Computed values

With PBE0-D3(BJ)/SMD//B3LYP-D4, we obtain for OH⁻-induced Ge–O bond breaking in the oxidized-SiGe model compound GeF₃-OSiH₃ in water (3 extra explicit H2O, [etchant] = 1 M, associative pathway) (remark: this method missed its lab check; the change with temperature is unreliable; rough, as its top isn't a saddle) a base-10 logarithm of the per-bond Eyring rate in s⁻¹ at 80 °C and an etchant concentration of 1 mol L⁻¹ of 5.4.

With ωB97M-V/C-PCM//B3LYP-D4, we obtain for the aqueous cleavage of the Sn-O bond of Sn(OH)3-OZn(OH)(H2O)2 (a cluster model of an oxide of In, Ga, Zn or Sn, such as IGZO or ITO) by H2O2 (keeping its O-O bond) (plus 3 explicit H2O, etchant conc. 1 M, route beginning with attachment of the incoming group to the metal) (remark: this method missed its lab check; the change with temperature is unreliable; another path, with a much lower barrier, may be taken instead; the metal has fewer neighbors than in many solids, so may react far more easily than its film; the metal may hold too few waters; ωB97M-V's barriers on metals are below measured ones; forms with a further bridge, which can be much lower, were left out) a base-10 logarithm of the per-bond Eyring rate in s⁻¹ at 80 °C and an etchant concentration of 1 mol L⁻¹ of 2.4.

With LC-ωPBE-D3(BJ)/SMD//B3LYP-D4, we obtain for the aqueous cleavage of the Si-O bond of Si(CH3)3-OSi(OH)3 (a cluster model of a silylated oxide or low-k film) by H3PO4 (extra explicit H2O: 3, etchant: 1 mol/L, pathway: direct, no adduct) (remark: this method missed its lab check; the change with temperature is unreliable) a base-10 logarithm of the per-bond Eyring rate in s⁻¹ at 80 °C and an etchant concentration of 1 mol L⁻¹ of -4.5 and a base-10 logarithm of the per-bond Eyring rate in s⁻¹ at 160 °C and an etchant concentration of 1 mol L⁻¹ of -3.2.

Calculations on the aqueous oxidation of the Si-Si bond of Si(SiH3)(OH)2-SiH3 (a cluster model of silicon) by H2O2 with F⁻ (3 extra waters included explicitly, relative to the preassociated etchant at 1 M, multistep oxidation path) with r2SCAN-D4/SMD//B3LYP-D4 (remark: this method missed its lab check; the change with temperature is unreliable) yield a log10 of the Eyring rate constant per bond (s⁻¹) at 80 °C and 1 M preassociated etchant of 4.8.